Calculated properties

1. FeRuSi (Pnma, #62): linear response in PBEsol electron-phonon coupling λ 0.28